crystal; symmetry; functional; result
intermetallic La2Pd3AgSn4; P-4m2; DFT (r2SCAN); resistivity × MFP, worst axis 21.9 ×10⁻¹⁶ Ω m²
TbCu4Ag; F-43m; DFT (r2SCAN); ΔHf -0.24 eV per atom